{"compound": "B-Nb2O5", "space_group": "C2/c", "system": "Ni on Nb's site", "method": "HSE", "remark": "this charge state isn't settled", "distance from the Ni atom to its nearest neighbour, O (charge +5) [Å]": 1.83, "displacement of the Ni atom from the lattice site (charge +5) [Å]": 0.69}